Simulation summary

At the PBEsol level, a neutral native Gd interstitial in CsGdTe4 (space group P4/nbm) (cell size N_atoms = 24) shows a largest shift of a host atom of 0.578 Å. According to r²SCAN, a neutral interstitial H atom in TaCu3Zn2 (space group P4/mmm) (cell size N_atoms = 24) has a largest shift of a host atom of 0.090 Å.